Crystal & Case & Functional & Remark & ¹⁷O quadrupolar coupling constant C_Q [MHz] \\
\hline
InGaZnO4 (amorphous, quench rate = 270 K/ps) & O atom (bonded to 3 In and 1 Zn at 2.05 to 2.24 Å), sample 8, generated by quenching, no defect introduced & r2SCAN with semicore states & such values missed their lab check; a learned potential made the glass; the sign means little, as η is near 1 & -2.41 \\
amorphous In-Ga-Zn-O (In:Ga:Zn = 2:1:1) & O atom (bonded to 2 In, 1 Ga and 1 Zn; 3.51 Å from the defect) at an O vacancy (charge 0; the missing O was bonded to 3 In and 1 Zn; nearest metals Zn at 1.7 Å, In at 1.8 Å, In at 2.2 Å, In at 2.6 Å and Zn at 3.5 Å) & HSE06 on r2SCAN geometries & such values missed their lab check; a learned potential made the glass & 2.54 \\